TaVCo (space group #38) was studied in DFT-r2SCAN, where its mean net atomic charge of Ta from Bader analysis equals 0.59 e, its mean net atomic charge of V from Bader analysis equals 0.33 e and its mean net atomic charge of Co from Bader analysis equals -0.92 e.
Within DFT-r2SCAN, CuAu4Zn2Al (space group #166) is found to have a mean net atomic charge of Cu from Bader analysis of 0.34 e, a mean net atomic charge of Au from Bader analysis of -0.88 e, a mean net atomic charge of Zn from Bader analysis of 0.64 e and a mean net atomic charge of Al from Bader analysis of 1.93 e.
Within DFT-r2SCAN, Rb4MgCdSn2 (space group #12) is found to have a mean net atomic charge of Rb from Bader analysis of 0.70 e, a mean net atomic charge of Mg from Bader analysis of 1.10 e, a mean net atomic charge of Cd from Bader analysis of -0.46 e and a mean net atomic charge of Sn from Bader analysis of -1.72 e.
Within DFT-r2SCAN, HfTaCo2Ir2Zn2 (space group #115) is found to have a mean net atomic charge of Hf from Bader analysis of 1.68 e, a mean net atomic charge of Ta from Bader analysis of 1.46 e, a mean net atomic charge of Co from Bader analysis of -0.23 e, a mean net atomic charge of Ir from Bader analysis of -1.63 e and a mean net atomic charge of Zn from Bader analysis of 0.29 e.
Within r²SCAN+rVV10, BaZrAs (space group #129) is found to have a mean net atomic charge of Ba from Bader analysis of 1.00 e, a mean net atomic charge of Zr from Bader analysis of 0.91 e and a mean net atomic charge of As from Bader analysis of -1.91 e.
stolzite (PbWO4) was studied in DFT-r2SCAN, where its mean net atomic charge of Pb from Bader analysis equals 1.57 e, its mean net atomic charge of W from Bader analysis equals 2.96 e and its mean net atomic charge of O from Bader analysis equals -1.13 e.
Within DFT-r2SCAN, Sr2IrZn2 (space group #12) is found to have a mean net atomic charge of Sr from Bader analysis of 1.32 e, a mean net atomic charge of Ir from Bader analysis of -1.66 e and a mean net atomic charge of Zn from Bader analysis of -0.49 e.
Sc(ClO4)2(OH)·H2O (space group #14) was studied in r²SCAN+rVV10, where its mean net atomic charge of Sc from Bader analysis equals 2.20 e, its mean net atomic charge of H from Bader analysis equals 0.66 e, its mean net atomic charge of Cl from Bader analysis equals 3.39 e and its mean net atomic charge of O from Bader analysis equals -1.10 e.
K3NpZr2Te6 (space group #2) was studied in r²SCAN+rVV10, where its mean net atomic charge of K from Bader analysis equals 0.78 e, its mean net atomic charge of Np from Bader analysis equals 1.60 e, its mean net atomic charge of Zr from Bader analysis equals 1.66 e and its mean net atomic charge of Te from Bader analysis equals -1.21 e.
Ba3CaRhO6 (space group R-3c) was studied in DFT-r2SCAN, where its mean net atomic charge of Ba from Bader analysis equals 1.53 e, its mean net atomic charge of Ca from Bader analysis equals 1.52 e, its mean net atomic charge of Rh from Bader analysis equals 1.48 e and its mean net atomic charge of O from Bader analysis equals -1.27 e.
Tl3YAc2Se6 (space group #12) was studied in r²SCAN+rVV10, where its mean net atomic charge of Tl from Bader analysis equals 0.56 e, its mean net atomic charge of Y from Bader analysis equals 1.96 e, its mean net atomic charge of Ac from Bader analysis equals 1.99 e and its mean net atomic charge of Se from Bader analysis equals -1.27 e.
Cs3Ce2PuTe6 (space group #12) was studied in r²SCAN+rVV10, where its mean net atomic charge of Cs from Bader analysis equals 0.76 e, its mean net atomic charge of Ce from Bader analysis equals 1.72 e, its mean net atomic charge of Pu from Bader analysis equals 1.64 e and its mean net atomic charge of Te from Bader analysis equals -1.23 e.
Within r²SCAN+rVV10, C10H8CdN6Se2 (space group #14) is found to have a mean net atomic charge of Cd from Bader analysis of 1.23 e, a mean net atomic charge of C from Bader analysis of 0.60 e, a mean net atomic charge of N from Bader analysis of -1.35 e, a mean net atomic charge of H from Bader analysis of 0.10 e and a mean net atomic charge of Se from Bader analysis of 0.00 e.
Within DFT-r2SCAN, Hf3ZrIr12 (space group #123) is found to have a mean net atomic charge of Hf from Bader analysis of 1.90 e, a mean net atomic charge of Zr from Bader analysis of 1.85 e and a mean net atomic charge of Ir from Bader analysis of -0.63 e.
Co6CuGa5 (space group #71) was studied in DFT-r2SCAN, where its mean net atomic charge of Co from Bader analysis equals -0.24 e, its mean net atomic charge of Cu from Bader analysis equals -0.03 e and its mean net atomic charge of Ga from Bader analysis equals 0.30 e.
YCoAl2 (space group #65) was studied in DFT-r2SCAN, where its mean net atomic charge of Y from Bader analysis equals 1.64 e, its mean net atomic charge of Co from Bader analysis equals -2.58 e and its mean net atomic charge of Al from Bader analysis equals 0.47 e.
La2Ru2In (space group Immm) was studied in DFT-r2SCAN, where its mean net atomic charge of La from Bader analysis equals 1.29 e, its mean net atomic charge of Ru from Bader analysis equals -1.16 e and its mean net atomic charge of In from Bader analysis equals -0.27 e.
Within DFT-r2SCAN, NaCl-type ZrP is found to have a mean net atomic charge of Zr from Bader analysis of 1.75 e and a mean net atomic charge of P from Bader analysis of -1.75 e.
Within DFT-r2SCAN, Sr2RuGaN (space group #123) is found to have a mean net atomic charge of Sr from Bader analysis of 1.33 e, a mean net atomic charge of Ru from Bader analysis of -0.28 e, a mean net atomic charge of Ga from Bader analysis of -0.98 e and a mean net atomic charge of N from Bader analysis of -1.39 e.
Within DFT-r2SCAN, Ba2Al3Si (space group #25) is found to have a mean net atomic charge of Ba from Bader analysis of 1.21 e, a mean net atomic charge of Al from Bader analysis of -0.07 e and a mean net atomic charge of Si from Bader analysis of -2.20 e.
Within DFT-r2SCAN, ZrTi3Ir4 (space group P4/mmm) is found to have a mean net atomic charge of Zr from Bader analysis of 1.66 e, a mean net atomic charge of Ti from Bader analysis of 1.52 e and a mean net atomic charge of Ir from Bader analysis of -1.55 e.
Fe4Ni7Cu (space group #2) was studied in DFT-r2SCAN, where its mean net atomic charge of Fe from Bader analysis equals 0.37 e, its mean net atomic charge of Ni from Bader analysis equals -0.20 e and its mean net atomic charge of Cu from Bader analysis equals -0.04 e.
PrAgAl2 (space group #166) was studied in DFT-r2SCAN, where its mean net atomic charge of Pr from Bader analysis equals 1.27 e, its mean net atomic charge of Ag from Bader analysis equals -1.33 e and its mean net atomic charge of Al from Bader analysis equals 0.03 e.
C2H4N4S (space group #14) was studied in r²SCAN+rVV10, where its mean net atomic charge of C from Bader analysis equals 1.36 e, its mean net atomic charge of H from Bader analysis equals 0.48 e, its mean net atomic charge of N from Bader analysis equals -1.32 e and its mean net atomic charge of S from Bader analysis equals 0.65 e.
LiTaO3 (space group #160) was studied in DFT-r2SCAN, where its mean net atomic charge of Li from Bader analysis equals 0.92 e, its mean net atomic charge of Ta from Bader analysis equals 3.04 e and its mean net atomic charge of O from Bader analysis equals -1.32 e.
Y5Ga2As (space group #140) was studied in DFT-r2SCAN, where its mean net atomic charge of Y from Bader analysis equals 1.33 e, its mean net atomic charge of Ga from Bader analysis equals -2.19 e and its mean net atomic charge of As from Bader analysis equals -2.07 e.
Within r²SCAN+rVV10, CsHf2Br9 (space group P2/c) is found to have a mean net atomic charge of Cs from Bader analysis of 0.87 e, a mean net atomic charge of Hf from Bader analysis of 2.29 e and a mean net atomic charge of Br from Bader analysis of -0.61 e.
Ca2MgRuO6 (space group #14) was studied in DFT-r2SCAN, where its mean net atomic charge of Ca from Bader analysis equals 1.61 e, its mean net atomic charge of Mg from Bader analysis equals 1.76 e, its mean net atomic charge of Ru from Bader analysis equals 2.25 e and its mean net atomic charge of O from Bader analysis equals -1.20 e.
C14H12N4PbS2 (space group #7) was studied in r²SCAN+rVV10, where its mean net atomic charge of Pb from Bader analysis equals 1.36 e, its mean net atomic charge of C from Bader analysis equals 0.21 e, its mean net atomic charge of N from Bader analysis equals -1.38 e, its mean net atomic charge of H from Bader analysis equals 0.06 e and its mean net atomic charge of S from Bader analysis equals 0.19 e.
Sr2YScSe4 (space group #10) was studied in r²SCAN+rVV10, where its mean net atomic charge of Sr from Bader analysis equals 1.40 e, its mean net atomic charge of Y from Bader analysis equals 1.79 e, its mean net atomic charge of Sc from Bader analysis equals 1.63 e and its mean net atomic charge of Se from Bader analysis equals -1.56 e.
Ti3SbN (space group #63) was studied in DFT-r2SCAN, where its mean net atomic charge of Ti from Bader analysis equals 1.19 e, its mean net atomic charge of Sb from Bader analysis equals -1.61 e and its mean net atomic charge of N from Bader analysis equals -1.96 e.
Within DFT-r2SCAN, TiNi5Si (space group #123) is found to have a mean net atomic charge of Ti from Bader analysis of 1.47 e, a mean net atomic charge of Ni from Bader analysis of -0.41 e and a mean net atomic charge of Si from Bader analysis of 0.61 e.